Q: What does MACE-MPA-0 (machine-learned potential) give for orthorhombic Ge2SnSiO8 (Immm) (biaxial ε∥ = -2.4%, (010) plane)?
A: The energy relative to the unstrained cell is 22.23 meV/atom and the mean in-plane stress, positive in tension is -15.58 GPa.

Task: estimate the GFN1-xTB (tight binding) result for tetragonal Sn2GeSi (P-4m2) (biaxial ε∥ = +0.5%, (001) plane).
Answer: energy relative to the unstrained cell 0.299 meV/atom and mean in-plane stress, positive in tension 0.366 GPa

Q: What does GFN1-xTB (tight binding) give for cubic ScGa3N4 (Pm-3m) (biaxial ε∥ = +0.5%, (110) plane)?
A: The energy relative to the unstrained cell is 0.380 meV/atom and the mean in-plane stress, positive in tension is 1.247 GPa.

Q: What does Stillinger-Weber (force field) give for tetragonal Cd2ZnS3 (I-4m2) (biaxial ε∥ = -3%, (001) plane)?
A: The energy relative to the unstrained cell is 16.91 meV/atom and the mean in-plane stress, positive in tension is -3.974 GPa.

Q: What does LDA give for orthorhombic ZrTiO4 (zirconium titanate) (Cmmm) (biaxial ε∥ = -1.6%, (100) plane)?
A: The energy relative to the unstrained cell is 10.58 meV/atom and the mean in-plane stress, positive in tension is -9.635 GPa.

Q: What does PBE give for tetragonal In2PAs (P-4m2) (+3% [100] uniaxial strain, lateral dimensions fixed)?
A: The energy relative to the unstrained cell is 6.532 meV/atom and the uniaxial stress, positive in tension is 2.731 GPa.

Q: What does PET-OMat-S (machine-learned potential) give for monoclinic Ag3CuIn2Sn2 (Pm) (biaxial ε∥ = +0.8%, (100) plane)?
A: The energy relative to the unstrained cell is 0.257 meV/atom and the mean in-plane stress, positive in tension is 0.239 GPa.

Task: estimate the GFN1-xTB (tight binding) result for monoclinic Ni4GeSi3 (Pm) ([100]–[001] shear strain: +2.25%) (remark: doubtful: it relaxed to a cell whose proportions differ from the given one's by over 8%).
Answer: energy relative to the unstrained cell 0.879 meV/atom and shear stress 0.862 GPa

Task: estimate the Stillinger-Weber (force field) result for cubic zinc sulphide (+1.5% strain applied along the [111] axis).
Answer: energy relative to the unstrained cell 0.868 meV/atom and uniaxial stress, positive in tension 0.778 GPa

Task: estimate the PBE result for KCuZrS3 (Cmcm) (+2% biaxial strain in the (100) plane).
Answer: energy relative to the unstrained cell 5.001 meV/atom and mean in-plane stress, positive in tension 1.844 GPa

Q: What does LDA give for 3R-MoSe2 (R3m) (+1% biaxial strain in the (0001) plane, other dimensions held)?
A: The energy relative to the unstrained cell is 2.865 meV/atom and the mean in-plane stress, positive in tension is 2.295 GPa.

Q: What does MACE-MPA-0 (machine-learned potential) give for cubic SiSn (Fm-3m) (biaxial ε∥ = -0.75%, (001) plane)?
A: The energy relative to the unstrained cell is 1.267 meV/atom and the mean in-plane stress, positive in tension is -1.250 GPa.

Q: What does PBE give for tetragonal TiMoRu2 (P4/mmm) (+3% [001] uniaxial strain, lateral dimensions fixed) (remark: doubtful)?
A: The energy relative to the unstrained cell is 12.05 meV/atom.

Q: What does PET-OMat-S (machine-learned potential) give for trigonal SnSi2Ge3 (P3m1) (biaxial ε∥ = -1.6%, (11-20) plane)?
A: The energy relative to the unstrained cell is 5.226 meV/atom and the mean in-plane stress, positive in tension is -2.146 GPa.

Task: estimate the WC result for rhombohedral Pb8S6SeTe (R-3m) (-1.5% strain applied along the [0001] axis).
Answer: energy relative to the unstrained cell 0.954 meV/atom and uniaxial stress, positive in tension -0.730 GPa

Q: What does PBE give for Ge3Si3N8 (Imm2) (+2.25% uniaxial strain along [100])?
A: The energy relative to the unstrained cell is 6.879 meV/atom and the uniaxial stress, positive in tension is 10.25 GPa.